DFT results

WC run on ScCuCs2I6 [Fm-3m, No. 225] finished: effective mass of electrons = 0.49 m₀
DFT-r2SCAN run on Sc6C5N [C2/m, No. 12] finished: ΔHf = -0.63 eV atom⁻¹
HSE06@PBE run on ordered CdSe0.5Te0.5 [P3m1, No. 156] finished: calculated bandgap energy = 0.83 eV
MACE-MPA-0 (machine-learned potential) run on ordered Ge0.2Si0.8C [P3m1, No. 156] finished: second-order elastic constant C44 = 122.3 GPa
DFT-PBEsol run on Si3Sb4 [P31c, No. 159] finished: bulk modulus B0 = 29 GPa
DFT-PBEsol run on ordered Al0.5Ga0.5As [Pm, No. 6] finished: ΔHf = -0.36 eV atom⁻¹
DFT (LDA) run on W6C5 [C2/m] finished: DOS near EF (about ±0.4 eV) = 0.339 states/eV per atom
TPSS run on Sc6YN7 [C2/m, No. 12], under biaxial strain of -2% in the (010) plane finished: volume = 11.6 Å^3/atom